DFT results

HISS gives a substitutional rhenium impurity (Re_Pd) in palladium (dopant: Re, 12.5%) (remark: doubtful) a total magnetic moment per cell of 2.284 Bohr magnetons. DFT (PBEsol) predicts that a copper-for-zinc substitution (Cu_Zn) in wurtz-kesterite Ag2S4SiZn (on 1 of 4 sublattice sites) (remark: doubtful: the moment doesn't fit the electron count, so bands are partly filled on this k-mesh) has a total magnetic moment per cell of 0.618 Bohr magnetons and a maximum site-projected spin moment of 0.138 Bohr magnetons. HSE06 hybrid DFT gives a platinum-for-iridium substitution (Pt_Ir) in B2IrO6Rh (space group R-3) (on 1 of 4 sublattice sites) a total magnetic moment per cell of 1 Bohr magnetons and a maximum site-projected spin moment of 0.586 Bohr magnetons. DFT (PBEsol) gives a scandium-for-titanium substitution (Sc_Ti) in magnesium dititanate (space group C2/c) (on 1 of 12 sublattice sites) (remark: doubtful: the moment doesn't fit the electron count, so bands are partly filled on this k-mesh) a total magnetic moment per cell of 0.768 Bohr magnetons and a maximum site-projected spin moment of 0.244 Bohr magnetons. r²SCAN+D3(BJ)-ATM predicts that a tantalum-for-zirconium substitution (Ta_Zr) in La2O6SrZr (space group R3) (on 1 of 4 sublattice sites) has a total magnetic moment per cell of 1 Bohr magnetons and a maximum site-projected spin moment of 0.334 Bohr magnetons. r2SCAN meta-GGA gives a neutral interstitial helium atom (He_i) in AgF6KRu (space group P312) (27-atom supercell) a total magnetic moment per cell of 6 Bohr magnetons. PBEsol+D3(BJ) gives a mercury-for-indium substitution (Hg_In) in indium disilicate (space group Fd-3m) (on 1 of 8 sublattice sites) a total magnetic moment per cell of 0.994 Bohr magnetons and a maximum site-projected spin moment of 0.114 Bohr magnetons. r2SCAN meta-GGA predicts that a chromium-for-gallium substitution (Cr_Ga) in zinc-blende gallium(III) nitride (space group F-43m) (dopant: Cr, 3.7%) has a total magnetic moment per cell of 2.963 Bohr magnetons and a maximum site-projected spin moment of 2.440 Bohr magnetons. DFT-LDA predicts that a strontium-for-magnesium substitution (Sr_Mg) in I4MgV (space group R-3m) (on 1 of 4 sublattice sites) has a total magnetic moment per cell of 12 Bohr magnetons and a maximum site-projected spin moment of 2.854 Bohr magnetons. r2SCAN meta-GGA gives a neutral arsenic-site vacancy (V_As) (site 6 of 6) in Al3As6Ga5Sb2 (space group Pm) (32-atom supercell) (remark: doubtful) a total magnetic moment per cell of 0.333 Bohr magnetons and a maximum site-projected spin moment of 0.045 Bohr magnetons. r2SCAN meta-GGA gives a tin-for-niobium substitution (Sn_Nb) (site 2 of 2) in GeMgNb2O8 (space group Cm) (on 1 of 8 sublattice sites) a total magnetic moment per cell of 1 Bohr magnetons. HSE12s predicts that a neutral native europium interstitial (Eu_i) in europium(III) phosphate (space group P2_1/c) (24-atom supercell) has a total magnetic moment per cell of 33 Bohr magnetons and a maximum site-projected spin moment of 6.818 Bohr magnetons. rev-vdW-DF2 predicts that a bismuth-for-cadmium substitution (Bi_Cd) in CdMg2S4Zn (space group I-42m) (on 1 of 4 sublattice sites) (remark: doubtful) has a total magnetic moment per cell of 0.183 Bohr magnetons and a maximum site-projected spin moment of 0.055 Bohr magnetons. HSE06 hybrid DFT predicts that a neutral interstitial lithium atom (Li_i) in PbFCl-type europium(III) oxychloride (space group P4/nmm) (24-atom supercell) has a total magnetic moment per cell of 49 Bohr magnetons and a maximum site-projected spin moment of 6.061 Bohr magnetons. r2SCAN meta-GGA gives an iron-for-cobalt substitution (Fe_Co) in ClCoHO (space group P6_3mc) (dopant: Fe, 25%) a total magnetic moment per cell of 13 Bohr magnetons and a maximum site-projected spin moment of 3.575 Bohr magnetons. r²SCAN+rVV10 gives an arsenic-for-sulfur substitution (As_S) (site 6 of 8) in CdS8Zn7 (space group Pm) (on 1 of 16 sublattice sites) (remark: doubtful) a total magnetic moment per cell of 0.333 Bohr magnetons and a maximum site-projected spin moment of 0.107 Bohr magnetons. r²SCAN+D3(BJ) predicts that an iodine-for-selenium substitution (I_Se) (site 5 of 5) in S5Se5Sn3Zr2 (space group P3m1) (on 1 of 15 sublattice sites) (remark: doubtful) has a total magnetic moment per cell of 0.464 Bohr magnetons and a maximum site-projected spin moment of 0.084 Bohr magnetons. DFT (PBEsol) gives an indium-for-tin substitution (In_Sn) in zinc hexafluorostannate (space group R-3) (on 1 of 4 sublattice sites) (remark: doubtful) a total magnetic moment per cell of 0.407 Bohr magnetons and a maximum site-projected spin moment of 0.046 Bohr magnetons. HSE06 hybrid DFT predicts that a chromium-for-zinc substitution (Cr_Zn) in zinc gallate (space group I4_1/amd) (on 1 of 4 sublattice sites) has a total magnetic moment per cell of 4 Bohr magnetons and a maximum site-projected spin moment of 3.615 Bohr magnetons. r²SCAN+rVV10 gives Ni substituting for Mo in scheelite-type BaMoO4 (space group I41/a) (1 in 4) a total magnetic moment per cell of 4 Bohr magnetons and a maximum site-projected spin moment of 1.525 Bohr magnetons. r²SCAN+D3(BJ)-ATM predicts that a neutral niobium-site vacancy (V_Nb) in Ba2N3Nb (space group C2/c) (24-atom supercell) has a total magnetic moment per cell of 5 Bohr magnetons and a maximum site-projected spin moment of 1.569 Bohr magnetons. r²SCAN+D4 gives a copper-for-cadmium substitution (Cu_Cd) (site 4 of 5) in Cd5HgSe6 (space group Cm) (on 1 of 15 sublattice sites) (remark: doubtful) a total magnetic moment per cell of 0.250 Bohr magnetons and a maximum site-projected spin moment of 0.093 Bohr magnetons. DFT (PBEsol) predicts that a neutral P vacancy (site 3 of 5) in In2Al6P5As3 (space group P3m1) (48-atom cell) (remark: doubtful: the moment doesn't fit the electron count, so bands are partly filled on this k-mesh) has a total magnetic moment per cell of 0.501 Bohr magnetons and a maximum site-projected spin moment of 0.045 Bohr magnetons. r²SCAN+rVV10 gives a phosphorus-for-zinc substitution (P_Zn) in wurtzite zinc telluride (on 1 of 18 sublattice sites) a total magnetic moment per cell of 1 Bohr magnetons and a maximum site-projected spin moment of 0.464 Bohr magnetons.